clean α-Al2O3(0001) slab, surface Al atom (bonded to 3 O, and to C of the adsorbate; 0.5 Å above the adsorbate-free surface's top heavy atom) beside intact adsorbed C2H2, adsorption density 0.73 nm⁻² by r²SCAN on r²SCAN+rVV10 geometries -> Bader effective charge of aluminum in the ground state 2.43 e, q_Bader(Al) with the core hole (hole charge included) 2.79 e